Simulation summary

According to HSE06 on r2SCAN geometries, S on N's site at the threading mixed (a+c) dislocation in AlN in P6<sub>3</sub>mc, no. 186 (Burgers vector 1/3⟨11-23⟩, line along [0001], glide plane (1-100), lowest core structure found, one defect per 10.0 Å of line) (remark: the same calculation in r2SCAN missed its lab check in Si; the core shifts or is rebuilt, so it depends on the defects' spacing; may not be converged with the cell's size) has a defect–dislocation binding energy at midgap E<sub>F</sub>, q = 0 at the core and q = +1 in the bulk, positive for attraction of 2.32 eV and a defect–dislocation binding energy for q = +1, positive for attraction of 2.18 eV.

According to HSE06 on r2SCAN geometries, interstitial O at the As core of the perfect 60° dislocation in GaAs in F-43m, no. 216 (Burgers vector 1/2⟨110⟩, line along ⟨110⟩, glide plane (111), core structure: glide set, with a 5/7 ring and a single period, one defect per 16.0 Å of line) (remark: the same calculation in r2SCAN missed its lab check in Si) has an E<sub>b</sub> to the dislocation (E<sub>b</sub> > 0 attractive), E<sub>F</sub> − E<sub>VBM</sub> = 0.17 eV of 2.07 eV and an E<sub>b</sub> to the dislocation (E<sub>b</sub> > 0 attractive), E<sub>F</sub> − E<sub>VBM</sub> = 1.08 eV of 1.07 eV.

At the HSE06 on r2SCAN geometries level, Ge on Si's site at the Frank partial of vacancy type in Si in Fd-3m, no. 227 (Burgers vector 1/3⟨111⟩, line along ⟨110⟩, fault plane (111), core structure: 5/7 ring, with every atom fourfold, one defect per 15.4 Å of line) (remark: the same calculation in r2SCAN missed its lab check) shows an E<sub>b</sub> to the dislocation (E<sub>b</sub> > 0 attractive), E<sub>F</sub> − E<sub>VBM</sub> = 0.17 eV of 0.15 eV and an E<sub>b</sub> to the dislocation (E<sub>b</sub> > 0 attractive), E<sub>F</sub> − E<sub>VBM</sub> = 0.92 eV of 0.15 eV.

At the r²SCAN level, N on O's site at the threading edge (a-type) dislocation in ZnO in P6<sub>3</sub>mc, no. 186 (Burgers vector 1/3⟨11-20⟩, line along [0001], glide plane (1-100), core structure: 8 ring, one defect per 10.4 Å of line) (remark: this method missed its lab check in Si) shows a defect–dislocation binding energy at midgap E<sub>F</sub>, q = -1 at the core and q = 0 in the bulk, positive for attraction of 0.70 eV, a defect–dislocation binding energy for q = +1, positive for attraction of 0.64 eV, a defect–dislocation binding energy for q = 0, positive for attraction of 0.41 eV and a defect–dislocation binding energy for q = -1, positive for attraction of 0.71 eV.

According to r2SCAN on PBEsol geometries, Re on Mo's site at the 1/2⟨111⟩ 71° mixed dislocation in Mo in Im-3m, no. 229 (Burgers vector 1/2⟨111⟩, line along ⟨111⟩, glide plane (110), one defect per 8.1 Å of line) (remark: this method missed its lab check in other metals) has a defect–dislocation binding energy, positive for attraction of 0.23 eV.

At the r2SCAN on PBEsol geometries level, Ti on Al's site at the 1/2⟨110⟩ 60° dislocation in Al in Fm-3m, no. 225 (Burgers vector 1/2⟨110⟩, line along ⟨110⟩, glide plane (111), one defect per 8.5 Å of line) (remark: this method missed its lab check; only the best place tried, as it's hardly bound or is repelled) shows a defect–dislocation binding energy, positive for attraction of 0.01 eV.

According to r²SCAN, interstitial F at the P core of the 90° Shockley partial in InP in F-43m, no. 216 (Burgers vector 1/6⟨112⟩, line along ⟨110⟩, glide plane (111), core structure: glide set, with the double-period reconstruction, one defect per 16.7 Å of line) (remark: this method missed its lab check in Si; includes the potential of a charged line, which depends on the cell) has an E<sub>b</sub> to the dislocation (E<sub>b</sub> > 0 attractive), E<sub>F</sub> − E<sub>VBM</sub> = 0.49 eV of 0.81 eV and an E<sub>b</sub> to the dislocation (E<sub>b</sub> > 0 attractive), E<sub>F</sub> − E<sub>VBM</sub> = 1.03 eV of 0.81 eV.

According to HSE06 on r2SCAN geometries, interstitial H at the P core of the Lomer edge dislocation in GaP in F-43m, no. 216 (Burgers vector 1/2⟨110⟩, line along ⟨110⟩, glide plane (001), core structure: 5/7 ring, one defect per 15.4 Å of line) (remark: the same calculation in r2SCAN missed its lab check in Si; may be much too strong, as the cell's other dislocations add to the shear; includes the potential of a charged line, which depends on the cell; the crystal between the cell's cores is strongly sheared) has a defect–dislocation binding energy at midgap E<sub>F</sub>, q = -1 at the core and q = +1 in the bulk, positive for attraction of 1.11 eV, a defect–dislocation binding energy for q = +1, positive for attraction of 0.50 eV and a defect–dislocation binding energy for q = -1, positive for attraction of 1.48 eV.

According to dielectric-dependent r2SCAN hybrid on r2SCAN geometries, Si on As's site at the Al core of the 30° Shockley partial in AlAs in F-43m, no. 216 (Burgers vector 1/6⟨112⟩, line along ⟨110⟩, glide plane (111), core structure: glide set, with its core atoms paired along the line, one defect per 16.1 Å of line) (remark: the same calculation in r2SCAN missed its lab check in Si; includes the potential of a charged line, which depends on the cell) has a defect–dislocation binding energy at midgap E<sub>F</sub>, q = +1 at the core and q = -1 in the bulk, positive for attraction of 0.41 eV.

According to r2SCAN on PBEsol geometries, V on Pt's site at the 1/2⟨110⟩ 60° dislocation in Pt in Fm-3m, no. 225 (Burgers vector 1/2⟨110⟩, line along ⟨110⟩, glide plane (111), one defect per 8.3 Å of line) (remark: this method missed its lab check in other metals; only the best place tried, as it's hardly bound or is repelled) has a defect–dislocation binding energy, positive for attraction of 0.00 eV.

According to HSE06 on r2SCAN geometries, the Se vacancy at the Se core of the 30° Shockley partial in ZnSe in F-43m, no. 216 (Burgers vector 1/6⟨112⟩, line along ⟨110⟩, glide plane (111), lowest core structure found, one defect per 16.0 Å of line) (remark: the same calculation in r2SCAN missed its lab check in Si; includes the potential of a charged line, which depends on the cell) has a defect–dislocation binding energy for q = +2, positive for attraction of 2.31 eV.

According to HSE06 on r2SCAN geometries, Na on Ga's site at the threading edge (a-type) dislocation in GaN in P6<sub>3</sub>mc, no. 186 (Burgers vector 1/3⟨11-20⟩, line along [0001], glide plane (1-100), core structure: 8 ring, one defect per 10.4 Å of line) (remark: the same calculation in r2SCAN missed its lab check in Si; the clean core has a lower form, which was corrected for; the core shifts or is rebuilt, so it depends on the defects' spacing) has an E<sub>b</sub> to the dislocation (E<sub>b</sub> > 0 attractive), E<sub>F</sub> − E<sub>VBM</sub> = 0.65 eV of 3.43 eV and an E<sub>b</sub> to the dislocation (E<sub>b</sub> > 0 attractive), E<sub>F</sub> − E<sub>VBM</sub> = 2.84 eV of 2.29 eV.

According to r²SCAN, Ge on Sb's site at the Sb core of the 30° Shockley partial in GaSb in F-43m, no. 216 (Burgers vector 1/6⟨112⟩, line along ⟨110⟩, glide plane (111), core structure: glide set, with its core atoms paired along the line, one defect per 17.3 Å of line) (remark: this method missed its lab check in Si; includes the potential of a charged line, which depends on the cell) has a defect–dislocation binding energy for q = -1, positive for attraction of 0.25 eV.

At the GGA-PBEsol level, Mg on Ta's site at the ⟨100⟩ edge dislocation in Ta in Im-3m, no. 229 (Burgers vector ⟨100⟩, line along ⟨011⟩, glide plane (011), one defect per 9.3 Å of line) (remark: the same calculation in r2SCAN missed its lab check) shows a defect–dislocation binding energy, positive for attraction of 0.71 eV.

At the RPBE on PBEsol geometries level, S on Rh's site at the 1/2⟨110⟩ edge dislocation in Rh in Fm-3m, no. 225 (Burgers vector 1/2⟨110⟩, line along ⟨112⟩, glide plane (111), one defect per 9.3 Å of line) (remark: the same calculation in r2SCAN missed its lab check in other metals) shows a defect–dislocation binding energy, positive for attraction of 0.84 eV.

According to r²SCAN, Mg on Si's site at the C core of the basal 90° Shockley partial in SiC in P6<sub>3</sub>mc, no. 186 (4H polytype, Burgers vector 1/3⟨1-100⟩, line along ⟨11-20⟩, glide plane (0001), core structure: glide set, with the single-period reconstruction, one defect per 12.3 Å of line) (remark: this method missed its lab check in Si) has an E<sub>b</sub> to the dislocation (E<sub>b</sub> > 0 attractive), E<sub>F</sub> − E<sub>VBM</sub> = 0.51 eV of 1.87 eV and an E<sub>b</sub> to the dislocation (E<sub>b</sub> > 0 attractive), E<sub>F</sub> − E<sub>VBM</sub> = 2.07 eV of 0.99 eV.